compound	space group	case	theory	nearest-neighbour B–Ga distance, charge state +1 [Å]	nearest-neighbour B–As distance, charge state -1 [Å]
luzonite Ga$_{0.75}$Al$_{0.25}$As	No. 215	B in an interstitial position (B$_{i}$), alloy with ordered site occupancies	DD-RSH-CAM	1.97	1.95